Simulation summary

When Ni_5 cluster adsorbed on Co(0001) (lowest flat-lying form) is calculated with RPBE, the shortest Ni-Ni distance in the cluster is 2.44 angstrom, the distance to the nearest surface Co atom is 2.36 angstrom, the cluster net charge from Bader analysis is -0.25 e, the total Hirshfeld spin moment of the cluster is 4.4 μB and the adhesion energy of the cluster to the support, without cluster relaxation energy (positive = attractive) is 9.12 eV.